DFT results

AlW/amorphous Al2O3 by DFT (r2SCAN) (remark: a learned potential made the glass) → work function of the parted electrode 4.22 eV, unrelaxed work of separation 1.69 J/m²
C15 PrMg2(100) deposited on hexagonal CdS(10-10) by r2SCAN+rVV10 with HSE06 band edges (remark: this method failed a lab check: a barrier's change between two metals on one substrate; 4f levels left out) → electron barrier -0.143 eV, hole barrier 2.33 eV
cubic PdCu3(110) deposited on rhombohedral NaInS2(10-14) by r2SCAN+rVV10 with HSE06 band edges (remark: this method failed a lab check: a barrier's change between two metals on one substrate) → electron barrier 0.517 eV, hole barrier 2.29 eV
chalcopyrite cadmium silicon arsenide by HSE06 with spin-orbit coupling where it matters, averaged at 300 K, over all directions → mean hole mass in HSE06 0.29 mₑ
film of B2 ErMg(110) on orthorhombic Ca2Ge(011) by r2SCAN+rVV10 → shortest distance across 3.03 Å, interface dipole 1.69 eV
CsCl-type HoHg(100) deposited on tetragonal BaSe3(001) by r2SCAN+rVV10 with HSE06 band edges (remark: this method failed a lab check: a barrier's change between two metals on one substrate; 4f levels left out) → electron barrier 0.301 eV, hole barrier 1.56 eV
film of cubic Lu2O3(110) on cubic CsCl(110) by r2SCAN+rVV10 → work of separation 0.550 J/m², shortest distance across 2.74 Å, interface dipole 0.749 eV
P-3m1 SiTe2(0001) on R-3m AgInO2(01-12) by r2SCAN+rVV10 → shortest distance across 3.05 Å, interface dipole -0.296 eV
film of cubic InP(110) on PbFCl-type LaSF(001) by r2SCAN+rVV10 → work of separation 0.760 J/m², shortest distance across 2.66 Å, interface dipole 0.303 eV
film of bcc V(100) on TaN(11-20) (P-62m) by r2SCAN+rVV10 → shortest distance across 2.01 Å
Im-3m Mo(100) on Pm-3m RbCaF3(100) by r2SCAN+rVV10 → shortest distance across 2.31 Å, interface dipole 2.79 eV
film of antifluorite Na2O(111) on monoclinic BiVO4(110) by r2SCAN+rVV10 → work of separation 1.13 J/m², shortest distance across 2.07 Å, interface dipole -1.59 eV